1. gas-phase insertion reaction of SiF2 with SiH2I2 giving SiHF2SiHI2: ωB97X-D3(BJ) Si-H distance (broken bond, in the product) 3.19 Å, Si-H Mayer bond order (broken bond, in the product) 0.00, Si-Si distance (new bond in the product) 2.32 Å, Si-Si Mayer bond order (new bond in the product) 0.90, Si-H distance (new bond in the product) 1.48 Å, Si-H Mayer bond order (new bond in the product) 0.94
2. first transition state in the aqueous cleavage of the Si-H bond of Si-H at a corner of a ten-atom cage cut from silicon and capped with H, as on a (111) face (a cluster model of silicon) by water (helped by NH3), 3 further explicit waters, etchant at 1 mol/L, associative path; at this point: Si-O forms and H transfer: B3LYP-D4/C-PCM Si-H distance (bond to the leaving group) 1.487 Å, magnitude of the imaginary frequency 152 cm-1, Si-O distance (forming bond) 2.380 Å, angle between the forming bond and the bond to the leaving group 79 degrees
3. third transition state in the aqueous cleavage of the Si-H bond of SiH(NH2)2-H (a cluster model of hydrogen-rich nitride or polysilazane) by HF2⁻, 3 further explicit waters, etchant at 1 mol/L, associative path; at this point: Si-H breaks: B3LYP-D4/C-PCM Si-H distance (bond to the leaving group) 2.694 Å, magnitude of the imaginary frequency 262 cm-1
4. intermediate complex in the gas-phase oxidative addition reaction of RuCl2(CO)2 with SiH2Cl2 yielding RuH(SiHCl2)Cl2(CO)2, spin multiplicity 1, containing both the breaking and the forming bonds: ωB97X-D3(BJ) Si-H distance (bond that the reaction breaks) 1.65 Å, Si-H Mayer bond order (bond that the reaction breaks) 0.54, Ru-Si distance (bond that the reaction forms) 2.39 Å, Ru-Si Mayer bond order (bond that the reaction forms) 0.49, Ru-H distance (bond that the reaction forms) 1.70 Å, Ru-H Mayer bond order (bond that the reaction forms) 0.39
5. gas-phase insertion reaction of GeH2 with SiHCl3 giving GeH3SiCl3: ωB97X-D3(BJ) Si-H distance (broken bond, in the product) 3.19 Å, Si-H Mayer bond order (broken bond, in the product) 0.00, Si-Ge distance (new bond in the product) 2.35 Å, Si-Ge Mayer bond order (new bond in the product) 0.97, Ge-H distance (new bond in the product) 1.53 Å, Ge-H Mayer bond order (new bond in the product) 0.95
6. intermediate in the aqueous oxidation of the Si-H bond of SiF3-H by H2O2 with HCl, 3 further explicit waters, etchant at 1 mol/L, its parts already together, multistep oxidation; at this point: adduct: B3LYP-D4/C-PCM Si-H distance (bond to the leaving group) 1.476 Å, Si-O distance (new bond) 1.821 Å, angle between the new bond and the bond to the leaving group 82 degrees
7. the first transition state in the aqueous cleavage of the Si-H bond of Si(OSiH3)(SiH3)2-H (a cluster model of silicon's native oxide) by HF with H3O⁺, 3 further explicit waters, etchant at 1 mol/L, its parts already together, associative path; at this point: Si-F forms and 2 H transfers: B3LYP-D4/C-PCM Si-H distance (bond to the leaving group) 1.484 Å, magnitude of the imaginary frequency 371 cm-1, Si-F distance (forming bond) 1.912 Å, angle between the forming bond and the bond to the leaving group 86 degrees
8. gas-phase ligand exchange SiH2Cl2 + Si(CH3)3(N(CH3)2) → SiHCl2N(CH3)2 + SiH(CH3)3: ωB97X-D3(BJ) Si-H distance (reacting bond in the first reactant) 1.47 Å, Si-H Mayer bond order (reacting bond in the first reactant) 0.94, Hirshfeld charge on the Si in the first reactant 0.35 e, Si-N distance (reacting bond in the second reactant) 1.74 Å, Si-N Mayer bond order (reacting bond in the second reactant) 1.07, Hirshfeld charge on the Si in the second reactant 0.41 e
9. the gas-phase ligand exchange Si(CH3)4 + GeH4 → SiH(CH3)3 + GeH3CH3: ωB97X-D3(BJ) Si-H distance (new bond in the first product) 1.49 Å, Si-H Mayer bond order (new bond in the first product) 0.94, Hirshfeld charge on the Si in the first product 0.36 e, Ge-C distance (new bond in the second product) 1.95 Å, Ge-C Mayer bond order (new bond in the second product) 1.06, Hirshfeld charge on the Ge in the second product 0.28 e
10. homogeneous gas reaction in which Mo(CH2CHCHCH2)2 oxidatively adds SiH4 to afford MoH(CH2CHCHCH2)2(SiH3): ωB97X-D3(BJ) (remark: the bond is only partly broken in the product) Si-H distance (broken bond, in the product) 1.88 Å, Si-H Mayer bond order (broken bond, in the product) 0.24, Mo-Si distance (new bond in the product) 2.48 Å, Mo-Si Mayer bond order (new bond in the product) 0.84, Mo-H distance (new bond in the product) 1.70 Å, Mo-H Mayer bond order (new bond in the product) 0.66
11. the first transition state in the aqueous oxidation of the Si-H bond of Si(OSiH3)2(SiH3)-H (a cluster model of silicon's native oxide) by H2O2 with F⁻, 3 further explicit waters, etchant at 1 mol/L, its parts already together, multistep oxidation; at this point: Si-O forms and H transfer: B3LYP-D4/C-PCM Si-H distance (bond to the leaving group) 1.478 Å, magnitude of the imaginary frequency 92 cm-1, Si-O distance (forming bond) 2.168 Å, angle between the forming bond and the bond to the leaving group 80 degrees
12. pre-reactive complex for the oxidative addition reaction Rh(CH2CHCH2)(CO) + SiHCl3 → RhH(CH2CHCH2)(SiCl3)(CO) in the gas phase, S = 0: ωB97X-D3(BJ) Si-H distance (bond that the reaction breaks) 1.47 Å, Si-H Mayer bond order (bond that the reaction breaks) 0.95, Rh-Si distance (bond that the reaction forms) 2.25 Å, Rh-Si Mayer bond order (bond that the reaction forms) 0.93, Rh-H distance (bond that the reaction forms) 3.24 Å, Rh-H Mayer bond order (bond that the reaction forms) 0.00
13. the gas-phase protolysis SiHCl3 + CH3SH → SiCl3SCH3 + H2: ωB97X-D3(BJ) Si-H distance (reacting bond in the first reactant) 1.47 Å, Si-H Mayer bond order (reacting bond in the first reactant) 0.94, Hirshfeld charge on the Si in the first reactant 0.35 e, H-S distance (reacting bond in the second reactant) 1.34 Å, H-S Mayer bond order (reacting bond in the second reactant) 0.98
14. transition state in the aqueous oxidation of the Si-H bond of SiH3-H by H2O2 with HF, 3 further explicit waters, etchant at 1 mol/L, its parts already together, one-step oxidation; at this point: Si-O forms, H-O forms, Si-H breaks, O-O breaks and 4 H transfers: B3LYP-D4/C-PCM Si-H distance (bond to the leaving group) 1.555 Å, magnitude of the imaginary frequency 654 cm-1, Si-O distance (forming bond) 1.870 Å, angle between the forming bond and the bond to the leaving group 62 degrees
15. first intermediate in the aqueous cleavage of the Si-H bond of SiH(GeH3)(OH)-H (a cluster model of SiGe) by F⁻, 3 further explicit waters, etchant at 1 mol/L, associative path; at this point: adduct: B3LYP-D4/C-PCM Si-H distance (bond to the leaving group) 1.490 Å, Si-F distance (new bond) 1.852 Å, angle between the new bond and the bond to the leaving group 88 degrees
16. second transition state in the aqueous cleavage of the Si-H bond of Si(SiH3)F2-H (a cluster model of silicon) by NH2O⁻, 3 further explicit waters, etchant at 1 mol/L, associative path; at this point: Si-O forms and H transfer: B3LYP-D4/C-PCM Si-H distance (bond to the leaving group) 1.505 Å, magnitude of the imaginary frequency 732 cm-1, Si-O distance (forming bond) 1.988 Å, angle between the forming bond and the bond to the leaving group 87 degrees